First-principles data

crystal & symmetry & theory & remark & enthalpy of formation [eV per atom] \\
\hline
FeNi2 & P2/m & optB88-vdW & doubtful: it includes the strain energy of another functional's geometry & -0.04 \\